Simulation summary

## La4SbTe2 [I-42d], wavelength: 633, thickness: 10
PBEsol results
CIELAB red–green component: -1
yellowness (b*): -9
C*: 9
α_sol (flat surface): 48 %
visible light transmittance of a film 10 nm thick: 56 %
bandwidth of hyperbolic dispersion: 0.00 eV